DFT results

NaAg4Br5 in C2/m, +2.4% (001) biaxial strain, out-of-plane dimension fixed / GFN1-xTB (tight binding) (remark: doubtful) / reciprocal of the direction-averaged inverse hole effective mass 1.109 m_0
NaPb2O6I in Fm-3m / optB88-vdW / electron band mass 0.85 m_0
MgY4ScOs2 in R-3m / GGA-PBE / average DOS within approximately ±0.2 eV of the Fermi level 0.828 states/eV per atom
CSi2O6 in C2 / GGA-PBE / K0 81 GPa